First-principles data

ωB97X-D3(BJ) predicts that the reactant complex of the gas-phase protolysis Nb(NH2)2Cl3 + NH3 → Nb(NH2)3Cl2 + HCl (singlet) has a Nb-Cl internuclear distance for the bond broken in going from reactants to products of 2.36 angstrom, a Mayer bond order for the niobium–chlorine bond that undergoes cleavage in the reaction of 1.01, a H-N internuclear distance for the bond broken in going from reactants to products of 1.02 angstrom, a Mayer bond order for the hydrogen–nitrogen bond that undergoes cleavage in the reaction of 0.96, a r_Nb–N (bond formed during the reaction) of 2.36 angstrom and a Nb-N MBO (bond formed on reaction) of 0.42.